Calculated properties

Formula; System; Method; Remark; Polarization switching barrier [meV per formula unit]; end-point energy difference of the switching path (final minus initial) at fixed dopant arrangement [meV per formula unit]; Ps along c (ΔP/2) [μC cm⁻²]
polar Pca2₁ HfO2 containing Ba on 3.12% of cation sites together with compensating O-site vacancies on 1.56% of O sites; ε = 0% (biaxial), (001) film, Hf31BaO63 SQS supercell, uniform P reversal, spacer and polar layers trading places; r2SCAN; not checked against measurements; 48.8; 27.4; 47.2